## amorphous InGaZnO4 (cooled at 270 K/ps), Zn atom (bonded to 4 O; 2.45 Å from the defect) at interstitial H (charge -1; as a hydroxyl; nearest metals Ga at 2.3 Å, Ga at 2.3 Å, Zn at 2.4 Å, Zn at 2.5 Å and In at 3.2 Å)
r2SCAN results
remark: such values missed their lab check; a learned potential made the glass; metals trap two of the electrons, and in HSE06 such forms are almost never as stable as charge +1; includes a lasting rearrangement of the glass
⁶⁷Zn quadrupolar coupling constant C_Q: 42.4 MHz
quadrupolar asymmetry: 0.42

## Mn at the (10-13)[1-210] symmetric tilt grain boundary in hcp Ru, substituting for Ru, 4.5 solute atoms per nm²
r2SCAN + Landauer transport results
remark: this method missed its lab check on pure metals' clean boundaries; the functionals differ widely on the added resistance; what a magnetic solute adds depends strongly on the functional; may not be converged
additional specific resistance due to the solute: 0.174 fΩ m²
RA: 0.492 fΩ m²
average reflection probability R: 46.4 %
Landauer conductance per unit area: 0.9428 ×10¹⁵ S/m²

## polar orthorhombic (Pca21) HfO2, (001) thin film, -3% epitaxial strain, lowest unconstrained path found for ferroelectric switching of 32 f.u.
r2SCAN+rVV10 results
remark: not checked against measurements; the path passes a structure below both polar states
activation barrier for ferroelectric switching: 29.8 meV per formula unit

## CoSi2 (space group Fm-3m), freestanding 1.84-nm-thick (111)-oriented thin film, 18 atomic layers thick, terminated on each side by Si 0.77 Å above the next Co plane before relaxation, current in the [10-1] direction at 300 K
PBEsol on rescaled r2SCAN geometries results
remark: not checked against measurements
G_ball/W (ΔE_F = -0.2 eV): 19.3 G₀/nm
G_ball/W (ΔE_F = -0.1 eV): 19.8 G₀/nm
G_ball/W (ΔE_F = +0.1 eV): 18.1 G₀/nm
G_ball/W (ΔE_F = +0.2 eV): 15.1 G₀/nm

## dissociation of gaseous SiBr into Si and Br atoms
ωB97M-V//ωB97X-D3(BJ) results
remark: not checked against measurements
ΔE_diss(0 K): 3.73 eV

## amorphous SiO2 with 4.1 OH per nm², bis(cyclopentadienyl)dimethylhafnium adsorbed on a full inhibitor layer of (dimethylamino)trimethylsilane (bound by SiMe3(NMe2) + H* → SiC3H9* + C2H7N; 2.8 per nm²), less one molecule per cell,, 1.45 nm² cell
r2SCAN+rVV10 results
remark: one patch of a glass that a learned potential made; the slab has a lower form
closest H···O contact, H of the molecule to O of the surface: 2.31 Å
z-position of the precursor Hf relative to the top heavy atom of the undisturbed layer: 1.4 Å
net QTAIM (Bader) charge of the adsorbed species: 0.01 e

## clean (100) surface of silicon with p(2×2) ordering of buckled dimers, N atom (bonded to 2 C and Sn; N-C 1.45 Å, N-Sn 2.04 Å) of intact adsorbed Sn(NMe2)4, surface concentration Γ = 0.85 nm⁻²
HSE06 ΔSCF on r2SCAN+rVV10 geometries results
remark: not checked against measurements; at best metastable, as a reacted form is lower
shift in N 1s binding energy from that of N bonded to 2 C and Sn in tetrakis(dimethylamido)tin(IV) vapour: -0.23 eV